Task: estimate the r²SCAN result for L10 manganese aluminum.
Answer: formation enthalpy -0.32 eV atom⁻¹
When MnAl (phase not stated) is measured, the formation enthalpy is -43.4 kJ/mol, or -0.225 eV/atom.

Task: estimate the r²SCAN result for SrMg2H6 (P4/mmm).
Answer: formation enthalpy -0.41 eV atom⁻¹